Calculated properties

When bulk monoclinic (P21/c) Hf0.5Zr0.5O2 (ordered alloy, clamped to the polar phase's lattice in its (001) plane, twofold axis a along the polar phase's long axis) is calculated with LDA on r2SCAN+rVV10 geometries (remark: not checked against measurements), the energy relative to the polar phase at that lattice is -41 meV per formula unit.